Relaxed structures from a DFT study of SiH3 adsorbed on Ru(0001) precovered with 11.8 F per nm²

They can include metastable forms and reference structures, such as a clean host or a free molecule. Learned potentials proposed many of the starting structures, and made any amorphous part.

A slab (F12H3Ru64Si), relaxed in rev-vdW-DF2 with the first 32 atoms held:
80
Lattice="10.8425 0 0 -5.4212 9.3898 0 0 0 22.5" pbc="T T F"
Ru 0 1.565 6
Ru 2.711 1.565 6
Ru 5.421 1.565 6
Ru 8.132 1.565 6
Ru -1.355 3.912 6
Ru 1.355 3.912 6
Ru 4.066 3.912 6
Ru 6.777 3.912 6
Ru -2.711 6.26 6
Ru 0 6.26 6
Ru 2.711 6.26 6
Ru 5.421 6.26 6
Ru -4.066 8.607 6
Ru -1.355 8.607 6
Ru 1.355 8.607 6
Ru 4.066 8.607 6
Ru 1.355 0.783 8.138
Ru 4.066 0.783 8.138
Ru 6.777 0.783 8.138
Ru 9.487 0.783 8.138
Ru 0 3.13 8.138
Ru 2.711 3.13 8.138
Ru 5.421 3.13 8.138
Ru 8.132 3.13 8.138
Ru -1.355 5.477 8.138
Ru 1.355 5.477 8.138
Ru 4.066 5.477 8.138
Ru 6.777 5.477 8.138
Ru -2.711 7.825 8.138
Ru 0 7.825 8.138
Ru 2.711 7.825 8.138
Ru 5.421 7.825 8.138
Ru 2.714 6.253 10.249
Ru 5.416 6.254 10.247
Ru 1.36 8.606 10.244
Ru 4.089 8.599 10.243
Ru 0.009 1.571 10.282
Ru 2.717 1.564 10.272
Ru 5.425 1.565 10.285
Ru 8.13 1.572 10.266
Ru -1.35 3.904 10.274
Ru 1.354 3.91 10.312
Ru 4.068 3.913 10.276
Ru 6.782 3.905 10.307
Ru -2.715 6.252 10.268
Ru 0.013 6.252 10.27
Ru -4.082 8.611 10.274
Ru -1.339 8.598 10.28
Ru 9.448 0.732 12.326
Ru 1.364 0.765 12.327
Ru 4.054 0.758 12.315
Ru 6.779 0.768 12.338
Ru 2.755 3.109 12.338
Ru 5.325 3.093 12.337
Ru -1.372 5.52 12.317
Ru 4.037 5.489 12.338
Ru 6.747 5.56 12.326
Ru 0.028 7.832 12.343
Ru 2.68 7.81 12.273
Ru -2.719 7.854 12.272
Ru -0.079 3.105 12.4
Ru 8.238 3.092 12.38
Ru 1.359 5.486 12.36
Ru 5.455 7.781 12.437
F 6.771 3.84 13.757
F 1.357 2.519 13.882
H 2.341 7.692 13.851
F -2.651 9.291 13.919
H 9.045 0.783 14.018
F 4.141 2.453 13.964
F 6.433 6.844 14.035
F -1.36 3.052 14.07
F 6.659 0.955 14.237
F 1.291 5.296 14.239
F 4.128 5.35 14.235
F -1.608 5.652 14.192
F -0.18 7.936 14.22
Si 4.555 8.872 14.435
F 0.321 0.192 15.246
H 3.798 8.096 15.44

A slab (F12H3Ru64Si), relaxed in rev-vdW-DF2 with the first 32 atoms held:
80
Lattice="10.8425 0 0 -5.4212 9.3898 0 0 0 22.5" pbc="T T F"
Ru 0 1.565 6
Ru 2.711 1.565 6
Ru 5.421 1.565 6
Ru 8.132 1.565 6
Ru -1.355 3.912 6
Ru 1.355 3.912 6
Ru 4.066 3.912 6
Ru 6.777 3.912 6
Ru -2.711 6.26 6
Ru 0 6.26 6
Ru 2.711 6.26 6
Ru 5.421 6.26 6
Ru -4.066 8.607 6
Ru -1.355 8.607 6
Ru 1.355 8.607 6
Ru 4.066 8.607 6
Ru 1.355 0.783 8.138
Ru 4.066 0.783 8.138
Ru 6.777 0.783 8.138
Ru 9.487 0.783 8.138
Ru 0 3.13 8.138
Ru 2.711 3.13 8.138
Ru 5.421 3.13 8.138
Ru 8.132 3.13 8.138
Ru -1.355 5.477 8.138
Ru 1.355 5.477 8.138
Ru 4.066 5.477 8.138
Ru 6.777 5.477 8.138
Ru -2.711 7.825 8.138
Ru 0 7.825 8.138
Ru 2.711 7.825 8.138
Ru 5.421 7.825 8.138
Ru 1.381 3.918 10.242
Ru -2.709 6.263 10.239
Ru 0.01 1.562 10.262
Ru 2.733 1.569 10.258
Ru 5.455 1.571 10.3
Ru 8.151 1.567 10.298
Ru -1.363 3.929 10.287
Ru 4.083 3.925 10.259
Ru 6.796 3.921 10.275
Ru 0.001 6.262 10.268
Ru 2.745 6.276 10.263
Ru 5.426 6.264 10.319
Ru -4.063 8.616 10.273
Ru -1.342 8.61 10.264
Ru 1.384 8.611 10.26
Ru 4.076 8.608 10.286
Ru 1.43 0.8 12.291
Ru 4.03 0.762 12.318
Ru 9.568 0.799 12.335
Ru 0.051 3.138 12.299
Ru 2.704 3.123 12.302
Ru 5.382 3.216 12.343
Ru 1.401 5.474 12.303
Ru -2.651 7.814 12.305
Ru 0.032 7.83 12.306
Ru 6.87 0.701 12.352
Ru 8.146 3.201 12.431
Ru 4.071 5.422 12.398
Ru 6.86 5.433 12.351
Ru -1.305 5.536 12.434
Ru 2.711 7.862 12.397
Ru 5.462 7.929 12.383
F 5.519 1.581 13.78
F 2.753 0.16 13.943
F 6.168 6.739 13.9
F 8.846 2.026 13.978
F 4.875 4.366 14.014
F -2.091 6.643 14.012
F 3.495 6.731 13.971
F 2.322 9.122 14.009
F 5.306 9.329 13.981
H 0.262 3.051 14.055
F 7.526 4.269 14.066
H 1.561 5.382 14.071
F 2.686 2.967 14.225
Si 0.066 4.694 14.202
F 0.08 7.919 14.217
H -0.243 4.854 15.643

A slab (F12H3Ru64Si), relaxed in rev-vdW-DF2 with the first 32 atoms held:
80
Lattice="10.8425 0 0 -5.4212 9.3898 0 0 0 22.5" pbc="T T F"
Ru 0 1.565 6
Ru 2.711 1.565 6
Ru 5.421 1.565 6
Ru 8.132 1.565 6
Ru -1.355 3.912 6
Ru 1.355 3.912 6
Ru 4.066 3.912 6
Ru 6.777 3.912 6
Ru -2.711 6.26 6
Ru 0 6.26 6
Ru 2.711 6.26 6
Ru 5.421 6.26 6
Ru -4.066 8.607 6
Ru -1.355 8.607 6
Ru 1.355 8.607 6
Ru 4.066 8.607 6
Ru 1.355 0.783 8.138
Ru 4.066 0.783 8.138
Ru 6.777 0.783 8.138
Ru 9.487 0.783 8.138
Ru 0 3.13 8.138
Ru 2.711 3.13 8.138
Ru 5.421 3.13 8.138
Ru 8.132 3.13 8.138
Ru -1.355 5.477 8.138
Ru 1.355 5.477 8.138
Ru 4.066 5.477 8.138
Ru 6.777 5.477 8.138
Ru -2.711 7.825 8.138
Ru 0 7.825 8.138
Ru 2.711 7.825 8.138
Ru 5.421 7.825 8.138
Ru 4.081 8.613 10.237
Ru 0.029 1.573 10.273
Ru 2.722 1.573 10.292
Ru 5.434 1.565 10.272
Ru 8.142 1.567 10.257
Ru -1.34 3.903 10.269
Ru 1.366 3.912 10.302
Ru 4.068 3.921 10.276
Ru 6.791 3.925 10.271
Ru 2.713 6.247 10.268
Ru -2.691 6.262 10.311
Ru 0.006 6.261 10.283
Ru 5.43 6.257 10.272
Ru -4.055 8.612 10.267
Ru -1.356 8.608 10.293
Ru 1.341 8.606 10.27
Ru 4.135 0.78 12.322
Ru 6.83 0.777 12.309
Ru 9.505 0.815 12.316
Ru 2.749 3.135 12.338
Ru 5.413 3.106 12.287
Ru 8.094 3.113 12.313
Ru 6.683 5.455 12.348
Ru 1.358 5.551 12.341
Ru 2.732 7.839 12.292
Ru 5.389 7.856 12.298
Ru 1.4 0.722 12.359
Ru -0.036 3.173 12.37
Ru -1.288 5.386 12.355
Ru 4.113 5.484 12.351
Ru 0.035 7.844 12.422
Ru -2.762 7.905 12.354
F -2.643 6.263 13.784
F 1.277 2.267 13.885
F 2.696 4.797 13.914
H 9.673 1.072 14.01
F 4.3 2.445 13.962
F -0.539 4.3 14.034
F 5.44 5.309 14.032
F 0.577 6.671 14.041
H 2.695 7.63 14.015
F -3.339 9.038 14.04
F -0.619 9.047 14
F 7.861 3.194 14.213
F 4.97 8.133 14.43
F 7.328 0.495 14.454
Si 3.443 9.038 14.497
H 3.481 9.06 15.973

A slab (F12H3Ru64Si), relaxed in rev-vdW-DF2 with the first 32 atoms held:
80
Lattice="10.8425 0 0 -5.4212 9.3898 0 0 0 22.5" pbc="T T F"
Ru 0 1.565 6
Ru 2.711 1.565 6
Ru 5.421 1.565 6
Ru 8.132 1.565 6
Ru -1.355 3.912 6
Ru 1.355 3.912 6
Ru 4.066 3.912 6
Ru 6.777 3.912 6
Ru -2.711 6.26 6
Ru 0 6.26 6
Ru 2.711 6.26 6
Ru 5.421 6.26 6
Ru -4.066 8.607 6
Ru -1.355 8.607 6
Ru 1.355 8.607 6
Ru 4.066 8.607 6
Ru 1.355 0.783 8.138
Ru 4.066 0.783 8.138
Ru 6.777 0.783 8.138
Ru 9.487 0.783 8.138
Ru 0 3.13 8.138
Ru 2.711 3.13 8.138
Ru 5.421 3.13 8.138
Ru 8.132 3.13 8.138
Ru -1.355 5.477 8.138
Ru 1.355 5.477 8.138
Ru 4.066 5.477 8.138
Ru 6.777 5.477 8.138
Ru -2.711 7.825 8.138
Ru 0 7.825 8.138
Ru 2.711 7.825 8.138
Ru 5.421 7.825 8.138
Ru 4.066 8.604 10.245
Ru 0.017 1.567 10.266
Ru 2.708 1.561 10.299
Ru 5.431 1.576 10.276
Ru 8.127 1.572 10.258
Ru -1.349 3.908 10.285
Ru 1.358 3.901 10.287
Ru 4.081 3.911 10.275
Ru 6.788 3.916 10.277
Ru 5.432 6.246 10.258
Ru -2.706 6.265 10.291
Ru 0.006 6.26 10.263
Ru 2.734 6.251 10.26
Ru -4.053 8.62 10.259
Ru -1.362 8.611 10.289
Ru 1.359 8.628 10.257
Ru 4.11 0.807 12.344
Ru 6.803 0.786 12.336
Ru 9.473 0.785 12.299
Ru 8.154 3.115 12.347
Ru 2.754 3.155 12.342
Ru -1.326 5.475 12.311
Ru 1.366 5.481 12.297
Ru 4.083 5.498 12.336
Ru 0.018 7.826 12.304
Ru 5.426 7.804 12.298
Ru 1.373 0.78 12.432
Ru 0.021 3.105 12.365
Ru 5.449 3.15 12.357
Ru 6.783 5.5 12.351
Ru 2.609 7.769 12.353
Ru -2.74 7.879 12.379
F 0.016 4.649 13.899
F -1.416 7.078 13.883
F 0.611 1.93 14.013
F 1.447 7.145 13.973
F -3.443 8.97 14.041
H 9.507 0.791 14.076
H 5.463 7.824 14.068
F 6.867 0.632 14.244
F 4.204 0.758 14.219
F 5.482 3.168 14.226
F 8.309 3.167 14.233
F 2.752 3.257 14.217
F 3.967 5.637 14.246
F 6.905 5.604 14.236
Si 3.981 8.541 14.162
H 3.598 8.314 15.573
